DFT results

(100) HfF4, reaction Hf* + 4 F* + 3 HNMe2(g) → Hf vacancy + HfF(NMe2)3(g) + 3 HF(g) at a top Hf atom (originally bonded to 6 F), 1.52 nm² cell by HSE06-D3(BJ)//r2SCAN+rVV10 (remark: r2SCAN+rVV10 missed its lab check on which materials etch) → energy change of the overall reaction per etched atom 6.50 eV
amorphous In-Ga-Zn oxide (In:Ga:Zn = 1:1:4), Zn atom (with a share of the trapped electrons; neighbours O at 1.99, 1.99 and 2.17 Å; nearest metal Ga at 2.51 Å; 1.54 Å from the defect) at an O vacancy (charge 0; the missing O was bonded to 1 Ga and 2 Zn; nearest metals Zn at 1.5 Å, Ga at 1.6 Å, Zn at 1.8 Å, Zn at 3.4 Å and In at 3.6 Å) by LAK ΔSCF on r2SCAN geometries (remark: not checked against measurements; a learned potential made the glass) → zinc 2p core-level binding energy minus its mean value in the film without defects 0.16 eV
a shorted capacitor of polar (Pca21) Hf0.5Zr0.5O2 (001) between Nb-ended NbN(111) electrodes, 8 cation planes thick, ordered alloy, rock-salt NbN strained to fit the film, abrupt single-domain model, polarization counted from cubic fluorite, at the interface that the polarization points toward by r2SCAN+rVV10 (remark: not checked against measurements; an electrode reconstructed; the film reconstructed here) → interfacial Hf–N contact density (Hf in the film, N in the electrode) 1.3 per nm², minimum d(Hf–N) across the interface (film Hf, electrode N) 2.35 Å, average contact length d_avg from hafnium in the film to nitrogen in the electrode 2.35 Å, interfacial Hf–Nb contact density (Hf in the film, Nb in the electrode) 12.6 per nm², minimum d(Hf–Nb) across the interface (film Hf, electrode Nb) 2.90 Å, average contact length d_avg from hafnium in the film to niobium in the electrode 3.40 Å
As(OH)2-OAs(OH)2 in water, before any attack on the bond shown by the dash by B3LYP-D4/C-PCM → r(As–O_leaving) 1.821 Å
SiH3(NMe2) adsorbed on Ge(100)-(2×1), with one Cl on each dimer atom, coverage 0.78 per nm², reacted: split into SiC2H8NCl (with Cl from the surface, unbound) and H (on Ge), 1 Si-H bond opened by rev-vdW-DF2//r2SCAN+rVV10 (remark: not checked against measurements; other products may be lower) → energy change on reactive adsorption of the gas-phase molecule (negative if exothermic) -0.80 eV
otherwise H-covered Si(001)-2×1 with rebonded SB steps, reaction GeH3SiH3(g) → GeH3* + SiH3* (dissociative adsorption) at two neighbouring rebonded atoms at a step's foot (bare Si and bare Si), 4.73 nm² cell by r2SCAN+rVV10 → d(Ge–Si) at the TS (bond formed) 3.09 Å, transition-state interatomic distance of the Si–Si bond made in the reaction 2.66 Å, d(Ge–Si) at the TS (bond cleaved) 2.44 Å, lower bound on the magnitude of the imaginary frequency at the transition state 137 cm-1
gas-phase dissociation SiH2(SMe2) → SiH(SMe2) + H by PBE0-D3(BJ)//ωB97X-D3(BJ) (remark: not checked against measurements) → bond cleavage energy at 0 K 3.09 eV
gas-phase reaction SiH3(NHiPr) → SiH3(NH2) + propene by ωB97M-V//PBE0-D3(BJ) (remark: not checked against measurements) → ΔH^‡(298 K), single step 297.4 kJ mol⁻¹, Gibbs free energy of activation at 298 K and 1 bar (one step) 298 kJ mol⁻¹, Gibbs free energy of activation at 500 K and 1 bar (one step) 298 kJ mol⁻¹, Gibbs free energy of activation at 700 K and 1 bar (one step) 298 kJ mol⁻¹
Mo at the Rh/TiN coincidence phase boundary with (111) planes facing each other and Ti-terminated TiN, one solute atom per 1.00 nm², matched at 16:13 surface cells, rotated by 13.9°, TiN strained by -0.4% and -0.4% by PBEsol (remark: not checked against measurements; an idealized interface, with no sites tried inside the TiN) → min E_seg vs. substitutional solute in bulk Rh (E_seg < 0: segregation favored) 0.16 eV
dissociation of adsorbed Ti(NH2)Br4 into adsorbed Ti(NH)Br4 and H on the N/Ti-terminated TiN(100) surface by rev-vdW-DF2 (remark: this method missed its lab check) → forward barrier E_a,fwd, referenced to the adsorbed reactant 1.26 eV
fluorinated m-ZrO2(-111) with 18.0 F/nm², reaction Zr* + F* + Si(CH3)3(OCH3)(g) → Zr(OCH3)* + SiF(CH3)3(g) at a top Zr atom (originally bonded to already come out onto the surface, 6.4 Å from its site, and has 6 F), in a rebuilt form of the surface, 1.33 nm² cell by rev-vdW-DF2//r2SCAN+rVV10 (remark: not checked against measurements; includes a rearrangement of the surface; the surface has many rebuilt forms, and lower ones may exist; the surface is metastable, as it has a lower form) → ΔE_uptake of the ligand -0.04 eV
7.6×10²⁰ cm⁻³ Al-doped SiC (polytype 3C, F-43m, Si-site dopant fraction 1.56%), periodic array of neutral dopants, at the undoped r2SCAN lattice, no spin-orbit coupling by r2SCAN (remark: not checked against measurements) → penetration of the Fermi level into the valence band 0.088 eV, depth of the Fermi level below the CBM 1.779 eV
one Zn atom on free-standing monolayer 1H-WSe2 with two neighbouring Se vacancies in the upper face, at the transition state for passing through by r2SCAN+rVV10 → out-of-plane position relative to the sheet center plane -1.38 Å, Bader effective charge of Zn, positive for electron loss 0.36 e, Hirshfeld-partitioned spin magnetization on Zn 0.00 μ_B, total magnetic moment 0 μ_B, r_min(Zn–Se) 2.17 Å, r_min(Zn–W) 2.39 Å
zirconium boride (ZrB2) (space group P6/mmm, hexagonal), AlB2-type structure, in shear on (10-10) along [0001], other stresses relaxed by PBEsol (remark: not checked against measurements; the crystal gives way abruptly) → shear strain (engineering) at peak stress 29.8 %
SiH3SiH2(a) → SiH3(a) + SiH2(a) on the copper (111) surface by rev-vdW-DF2 → Si–Si distance at the transition state (breaking bond) 3.52 Å, magnitude of the TS imaginary frequency with the slab atoms held fixed 85 cm-1, net Bader charge on the adsorbate in the activated complex 0.06 e, ZPE(TS) − ZPE(reactant state) -0.02 eV
the gas-phase dissociative electron attachment e⁻ + HfCl4(AsH3) → HfCl4⁻ + AsH3 by B2GP-PLYP-D3(BJ)//ωB97X-D3(BJ) (remark: not checked against measurements) → thermochemical threshold at 0 K -0.64 eV